formula & symmetry & system & theory & nearest-neighbour Zr–N distance, charge state -3 [angstrom] & distance of the Zr atom from the lattice site, charge -3 [angstrom] \\
\hline
Al7BN8 & Cm & Zr on Al's site, an ordered alloy, on the 4b site with 4 N neighbours at a mean 1.90 Å & HSE06 & 2.07 & 0.17 \\